Calculated properties

We ran ωB97M-V/C-PCM//B3LYP-D4 on Al–O bond cleavage in Al(OH)F(H2O)-OAl(OH)2(H2O) (a cluster model of Al2O3) by HF together with H3O⁺ in aqueous solution (microsolvated by 3 additional H2O, c(preassociated etchant) = 1 mol/L, entering ligand first adds to the metal center) (remark: this method missed its lab check; includes the metal's uptake of water; the metal may hold too few waters; forms with a further bridge, which can be much lower, were left out) and found that its G(reactant complex) − G(separated reactants) at 25 °C is -101.1 kJ/mol, its Gibbs free energy of the first transition state (Al-F bond formation and H transfer) relative to the separated reactants at 25 °C is -52.1 kJ/mol, its Gibbs free energy of the intermediate (bond intact, new non-water ligand on the metal) relative to the separated reactants at 25 °C is -112.1 kJ/mol, its ΔG‡(TS2) with respect to the separated reactants for Al–O bond scission at 25 °C is -51.3 kJ/mol and its Gibbs free energy of the product complex relative to the separated reactants at 25 °C is -83.1 kJ/mol.
We ran r2SCAN-D4//ωB97X-D3(BJ) on the gas-phase ion-pair formation e⁻ + MoCpH2 → MoH2⁺ (rearranged) + Cp⁻ + e⁻ (remark: not checked against measurements) and found that its thermochemical onset at 0 K is 8.86 eV.
We ran r²SCAN on an excess Cu atom in non-crystalline ZnSnO3 (charge state -1, E_F at midgap, averaged over the lowest-energy site of each cell) (remark: not checked against measurements; a learned potential made the glass; charge or spin leaves the guest in some cells) and found that its E_sol (ref. bulk Cu) is 1.03 eV and its solution energy relative to a free Cu atom is -2.87 eV.
When an unsupported 6-cation-layer (100) slab cleaved from ferroelectric o-ZrO2 (Pca21) (c as the polar axis, 2 O removed from each side per 26 Å² cell, 2 F added for every O removed) is calculated with r2SCAN+rVV10 (remark: the same calculation in HSE06 missed its lab check; the k-mesh can miss a band edge), the ionization energy from the bulk VBM averaged over both surfaces is 9.37 eV.